We ran B3LYP-D4/C-PCM on the third intermediate in the aqueous cleavage of the Si-O bond of Si(OSiH3)(OH)2-OH (a cluster model of SiO2) by HF (3 further explicit waters, etchant at 1 mol/L, associative path; at this point: adduct) and found that its Si-O bond distance (bond to the leaving group) is 1.861 Å, its internuclear separation R(Si–F) of the new bond is 1.714 Å and its angle between the newly formed bond and the leaving-group bond is 179 degrees.
When gaseous InH(OH) (name: hydrido(hydroxo)indium) is calculated with ωB97M-V//ωB97X-D3(BJ), the In 5p component of the MO emptied upon vertical ionization is 33 %, the In 5s component of the MO emptied upon vertical ionization is 32 %, the H 1s component of the MO emptied upon vertical ionization is 16 %, the O 2p component of the MO emptied upon vertical ionization is 13 %, the residual weight of the vertically ionized orbital after projecting out the occupied free-atom shells is 7 % and the r_rms of the orbital vacated on vertical ionisation is 1.9 Å.